First-principles data

Mo monomer at a close-packed step on W(110)
functional: GGA-PBEsol
remark: the same calculation in r2SCAN+rVV10 missed its lab check on metal adatoms
E_ads(step foot) relative to the gas-phase atom (negative = exothermic): -6.854 eV

gaseous GeCl3(OSiH3)⁻, doublet, anion of: trichloro(siloxy)germane
functional: ωB97X-D3(BJ)
smallest germanium–chlorine internuclear separation (central atom to ligand): 2.226 Å
maximum centre-to-ligand Ge–Cl distance: 2.377 Å
distance between the germanium and oxygen atoms: 1.793 Å
θ_min(Cl–Ge–Cl): 101 °
maximum Cl–Ge–Cl valence angle: 152 °
minimum bond angle θ(Cl–Ge–O): 95 °

Al-terminated Al₃Ti(110) surface with one Al atom at 4.0 Å depth replaced by I
functional: RPBE on rescaled rev-vdW-DF2 geometries
remark: the same calculation in rev-vdW-DF2 missed its lab check on pure metals
substitution energy of I for Al (I referenced to gas-phase HI minus ½ H₂, Al to solid Al): 2.84 eV

4H-silicon carbide (P6₃mc, hexagonal), interstitial Na (Naᵢ), 4H polytype, charge state +1
functional: HSE
remark: from a small supercell, whose images affect the defect strongly
on-site force constant of Na along the softest direction: 16.7 eV/Å²
intermediate principal on-site spring constant k_mid of sodium: 24.2 eV/Å²
on-site force constant of Na along the stiffest direction: 24.2 eV/Å²

bare Mo(110) slab, inhibitor layer of methanethiol (bound by MeSH → CH3S* + ½ H2), lateral cell area: 1.54 nm²
functional: RPBE//r²SCAN+rVV10
remark: r2SCAN+rVV10 missed its lab check on layers' densities and losses; its electronic state is in doubt
reaction energy per additional molecule on increasing the coverage from 5.2 to 6.5 nm⁻²: -0.54 eV
reaction energy per additional molecule on increasing the coverage from 6.5 to 7.2 nm⁻²: 0.13 eV
reaction energy per additional molecule on increasing the coverage from 7.2 to 7.8 nm⁻²: 0.23 eV
reaction energy per additional molecule on increasing the coverage from 7.8 to 8.5 nm⁻²: 1.80 eV

gaseous TaF4(OiPr)⁺, doublet, cation of: tetrafluoro(isopropoxo)tantalum
functional: ωB97X-D3(BJ)
highest Hirshfeld-partitioned spin population at a single F center: 0.01
Hirshfeld spin population on the isopropoxide ligand: 0.96

Rh(111) (clean surface), surface Rh atom (bonded to H and 9 Rh, and to C of the adsorbate; 0.1 Å above the adsorbate-free surface's top heavy atom) beside reacted AlMe2Cl (split into CH3AlCl (on Rh) and CH3 (on Rh)), coverage = 1.01/nm2
functional: RPBE ΔSCF on r²SCAN+rVV10 geometries
remark: its lab check passed, but had no case like this; other products may be lower
Rh 3d5/2 XPS peak position on a Fermi-referenced binding-energy scale calibrated with one measured line: 307.06 eV
Rh 3d5/2 relative binding energy (substrate line set to zero): -0.16 eV

IrO2 (P42/mnm), W migration by the interstitial mechanism
functional: PBEsol on r²SCAN geometries
remark: not checked against measurements
diffusion barrier along [001]: 0.89 eV
migration barrier in all three dimensions: 1.17 eV
highest saddle-point energy along the W diffusion path relative to bulk W: 3.75 eV
energy of the true interstitial relative to the lowest-energy configuration, in which it occupies a host site: 0.13 eV
migration barrier for purely interstitial diffusion, without occupying a host lattice site: 0.75 eV

amorphous In-Ga-Zn oxide (In:Ga:Zn = 4:1:1), O atom (bonded to 3 In and 1 Ga at 1.91 to 2.21 Å), defect-free, quenched sample 1
functional: HSE06 on r²SCAN geometries
remark: such values missed their lab check; a learned potential made the glass
¹⁷O quadrupole coupling constant (C_Q): 1.68 MHz

ZrPdSi (Pnma), r2SCAN structure, axes b < a < c
functional: r²SCAN with spin–orbit coupling + Boltzmann transport with a constant mean free path
remark: not checked against measurements; its Fermi surface is small, so slight doping could change this greatly
[ρ(B) − ρ(0)]/ρ(0) (orbital, B ⊥ J, mean of three axes, Bλ = 100 T nm): 6.4 %
[ρ(B) − ρ(0)]/ρ(0) (orbital, B ⊥ J, mean of three axes, Bλ = 1000 T nm): 160 %
orbital contribution to the longitudinal magnetoresistance at Bλ = 100 T nm, averaged over x, y and z: 0.80 %
orbital contribution to the longitudinal magnetoresistance at Bλ = 1000 T nm, averaged over x, y and z: 8.8 %

sapphire (alumina), O–Cl defect pair (Oᵢ–Cl_O), charge +1, atom: O with 1 O at 1.42 Å and 2 Al at 1.74 to 1.91 Å, part of the defect
functional: r²SCAN
ground-state Bader charge of O: -0.83 e
Δq_Bader(O) relative to the pristine bulk: 0.84 e

gaseous Ir(hfac)(cod), name: (1,5-cyclooctadiene)(hexafluoroacetylacetonato)iridium
functional: binary-encounter-Bethe (BEB) theory on Hartree-Fock orbitals with an ωB97M-V threshold
remark: not checked against measurements; Hartree-Fock's electronic state may differ from DFT's
total electron ionization cross section at 8 eV: 0.0760 Å²
total electron ionization cross section at 10 eV: 0.464 Å²
total electron ionization cross section at 12 eV: 1.66 Å²
total electron ionization cross section at 15 eV: 4.44 Å²
total electron ionization cross section at 20 eV: 10.6 Å²
total electron ionization cross section at 30 eV: 22.5 Å²

five-coordinate site of GaF₃(011̄2), reaction Ga* + 3 F* + Ga(NMe2)3(g) → Ga vacancy + GaF2(NMe2)(g) + GaF(NMe2)2(g) at a top Ga atom (originally bonded to 5 F), lateral cell area of 2.01 nm²
functional: ωB97M-V//r²SCAN+rVV10
remark: r2SCAN+rVV10 missed its lab check on which materials etch
overall energy of reaction per atom etched: 4.06 eV

Pca2₁ HfO₂ with 12.5% Ti on the cation sites, (001) layer strained biaxially by 0%, random alloy modelled by a single Hf₂₈Ti₄O₆₄ SQS, no domain walls, long axis as 1 and polarization direction as 3, fluorite taken as the nonpolar reference
functional: r²SCAN
remark: not checked against measurements
effective piezoelectric coefficient d33,f of a clamped film along the film normal: -5.80 pm/V

V_O in amorphous Ga-Zn-O (Ga:Zn = 1:5 at. ratio), 150-atom cell, configuration 3
functional: DD-PBE0 + transition-state theory with r²SCAN prefactors
remark: a learned potential made the glass; not checked against measurements
activation energy of the defect's diffusivity at charge +2, 100 to 400 °C: 1.69 eV
log10 D_0 (cm²/s), q = +2, 100–400 °C: -2.1

the aqueous equilibrium [AuCl2(H2O)2]⁺ ⇌ [AuCl2(OH)(H2O)] + H⁺
functional: PBE0-D3(BJ)/SMD//B3LYP-D4 with no outer waters and a literature proton hydration energy
remark: the same calculation in ωB97M-V/SMD missed its lab check; the method's mean absolute error on like measurements is 4.1 log units
acid dissociation constant (pKa) at 25 °C: -6.2

gaseous ZrCp⁻, triplet, anion of: (cyclopentadienyl)zirconium
functional: B2GP-PLYP-D3(BJ)//ωB97X-D3(BJ)
remark: the singlet is spin-contaminated, so the true gap is probably about twice this
E(singlet) − E(triplet): 0.25 eV

bare Ru(0001), reaction TiCl4 → TiCl3* + Cl* at a full inhibitor layer of bis(dimethylamino)dimethylsilane (bound by SiMe2(NMe2)2 → SiC6H17N2* + ½ H2; 1.9 per nm²), 1.57 nm² cell
functional: r²SCAN+rVV10
remark: not checked against measurements; the inhibitors move aside, over an unknown barrier
reaction energy to the adsorbed products, relative to the separated reactants: -2.01 eV

thermal ALD of RhSi on Si-terminated MnP-type RhSi(011) (axes b < a < c) from Rh(acac)(CO)2, then SiH2Cl2, doses: 10 Pa for 2 s then 100 Pa for 10 s, with 5 s purges, acac: acetylacetonate
functional: a mean-field microkinetic model on optB88-vdW//rev-vdW-DF2 (worse than guessing on published processes)
remark: this model missed its lab check; growth from the precursor alone may be false; the precursor already loosens a ligand as it lands; the model has no sink for the precursor's carbon, so any that stays limits growth; some by-products' volatility is assumed; no growth of RhSi, with solid C favoured; that may be false, as this functional puts deposition too far uphill; not yet steady
net Rh gain per ALD cycle at a substrate temperature of 100 °C: 0.015 atoms/nm²
net Si gain per ALD cycle at a substrate temperature of 100 °C: 0.0053 atoms/nm²

NiSi(010) without adsorbates, in the Pnma convention that takes b as the shortest axis, tricarbonyl(trimethylenemethane)ruthenium adsorbed, at a gas pressure of 10 Pa, in a 1.13 nm² simulation cell
functional: transition-state theory on r²SCAN+rVV10
remark: not checked against measurements; a lower, reacted state exists; the adsorbed molecule has a nearly broken bond; the slab has a lower form
log₁₀ of the equilibrium fractional surface coverage of the undissociated molecule at 250 °C, reactions excluded: 0.0

gas-phase reaction Zr(CH3O)(MeCp)2(CH3) → Zr(HCHO)(MeCp)2 + CH4
functional: ωB97M-V//PBE0-D3(BJ)
remark: this method missed its lab check on main-group barriers
ΔH‡(298 K), single step: 144.4 kJ mol⁻¹

benzotriazole adsorbed on bare cubic TaN(100), distorted, molecular adsorption, coverage 0.65 nm⁻²
functional: rev-vdW-DF2
remark: the same calculation in r2SCAN+rVV10 missed its lab check; the thin slab distorts; the surface is metastable, as it has a lower form
adsorption energy (negative if bound): -2.29 eV

amorphous Ga₂O₃, Ga atom (bonded to 4 O and 2 H; to 5 O without the defect; 1.65 Å from the defect) at an O vacancy holding two H (charge 0; as two H on metals; the missing O was bonded to 3 Ga; nearest metals Ga at 1.7 Å, Ga at 1.9 Å, Ga at 2.1 Å, Ga at 2.9 Å and Ga at 3.2 Å)
functional: LAK on r²SCAN geometries
remark: such values missed their lab check; a learned potential made the glass
⁷¹Ga quadrupolar coupling constant C_Q: 17.2 MHz

chd adsorbed on Mo/N-terminated β-Mo2N(001), chd: 1,3-cyclohexadiene
functional: optB88-vdW//rev-vdW-DF2
remark: the same calculation in rev-vdW-DF2 missed its lab check
adsorption energy E_ads (negative = bound): -2.65 eV
ΔE_f [CH₄(g)/H₂(g) reference]: 3.86 eV

bare Co(0001), reaction [C2H5O]* + HfCl4 → Cl* + [C2H5O]HfCl3 at a full inhibitor layer of ethanol (bound by EtOH → C2H5O* + ½ H2; 5.4 per nm²), less one molecule per cell,, 1.47 nm² cell, gas at 10 Pa
functional: transition-state theory on r²SCAN+rVV10
remark: not checked against measurements; other bonds change too; the reference layer relaxed to a lower form; with estimated vibrations
E_A (Arrhenius) for volatile product desorption at 250 °C: 0.88 eV
lg(A/s⁻¹), desorption of the gaseous product, T = 250 °C: 18.1
base-10 logarithm of the product desorption rate constant in s⁻¹ at 250 °C: 9.6

monolayer MoS₂ with O_S substitutions at a density of 8.6 nm⁻², reaction S(surface) + H2O(g) → O(surface) + H2S(g), lateral cell area of 1.40 nm²
functional: HSE06//r²SCAN+rVV10
remark: not checked against measurements
mean energy change of the reaction on going from zero to this coverage: 1.60 eV
mean reaction energy between 5.7 nm⁻² and this coverage: 1.77 eV

a-Si₃N₄ (4.3 NH₂/nm², 4.3 NH/nm²) vs. a-SiO₂ (4.1 OH/nm²), initial uptake of (cyclopentadienyl)trimethoxohafnium with no inhibitor, precursor partial pressure 10 Pa
functional: transition-state theory on optB88-vdW//r²SCAN+rVV10 (no better than guessing on published processes)
remark: r2SCAN+rVV10 missed its lab check on sticking probabilities; first steps on ideal surfaces, not a film's selectivity; one patch of a glass that a learned potential made; the slab has a lower form; this approach missed its lab check on selectivity
log10[uptake rate on Si₃N₄ / uptake rate on SiO₂] at 150 °C: -3.2
log10[uptake rate on Si₃N₄ / uptake rate on SiO₂] at 250 °C: -3.8
log10[uptake rate on Si₃N₄ / uptake rate on SiO₂] at 350 °C: -4.4

initially clean bixbyite In₂O₃(111) with 5.1 O atoms per nm² each replaced by 2 Cl, lateral cell area of 1.78 nm²
functional: HSE06//r²SCAN+rVV10
remark: a rebuilt layer, which a real surface needn't reach
modification-induced vacuum level shift, measured against the potential deep inside the slab: 1.83 eV

diamond-cubic germanium (Fd3̄m, cubic), C–As defect pair (C_Ge–As_Ge), at the measured lattice, charge -1, atom: Ge with 1 C at 1.95 Å and 3 Ge at 2.44 to 2.51 Å, 1.9 Å from the defect
functional: HSE06 ΔSCF on r²SCAN geometries
remark: such values missed their lab check; one k-point can split like atoms by about 0.3 eV
Ge 2p BE shift vs. pristine crystal: -0.14 eV

w-AlN:Fe with Fe at 16.7% of cation sites, cell and ions relaxed to zero stress, single Al₄₀Fe₈N₄₈ SQS cell
functional: r²SCAN
remark: not checked against measurements; an electronic state is unsure
unit-cell edge length a: 3.130 Å
cell length c: 5.014 Å

wurtzite AlN with Ca on 8.33% of the cation sites and Si on 8.33% of the cation sites, stress-free, one quasi-random Al40Ca4Si4N48 cell, uniform polarization reversal through the layered hexagonal structure
functional: HSE06 on r²SCAN+rVV10 geometries
computed electronic band gap (at the transition state): 4.1 eV

gas-phase dissociative electron attachment e⁻ + SnCl(NMe2) → SnCl + NMe2⁻
functional: ωB97M-V//ωB97X-D3(BJ)
remark: not checked against measurements
0 K thermochemical limit for the reaction: 2.26 eV